First-principles data

formula, space group, theory, result
Cu2Ga3, "P-3m1, #164", AM05, calculated band gap 0.00 eV
ordered Ta0.5Nb0.5C, "P-6m2, #187", rMS-RPBEl, density of states within about 0.2 eV of the Fermi level 0.419 states/eV per atom; mean Fermi velocity 6.389 10⁵ m/s
CaNiPdSi2, "I-4m2, #119", HSE12s, elastic constant C33 181.9 GPa; elastic constant C44 57.02 GPa; Poisson's ratio (Hill average) 0.310; longitudinal speed of sound in a polycrystal 5.794 km/s; transverse speed of sound in a polycrystal 3.038 km/s; elastic Debye temperature 399.2 K
Mo3Mn, Cmmm, PBEsol+DMFT, largest lasting moment of a d shell in the paramagnet 2.372 μB; largest instantaneous moment of a d shell 2.973 μB